Ca₂GeSnSr₂ (space group Pmn2₁) by hybrid DFT (HSE06) (remark: doubtful: it includes the strain energy of another functional's geometry) → mixing enthalpy with respect to Pnma SrCaSn and Pnma SrCaGe 9.729 meV atom⁻¹